crystal; space group; theory; result
(20-23)-oriented Ta2MnFe3 surface; P63/mmc, hexagonal; r²SCAN; γ_surf 2.95 J/m2
Y3SiS2; Immm; r²SCAN; E_f -1.88 eV per atom
α-copper(II) orthovanadate; P-1, triclinic; r2SCAN+U; "shear modulus 34 GPa; Young's modulus 90 GPa"
orthorhombic platinum silicide; -; r²SCAN; B_0 189 GPa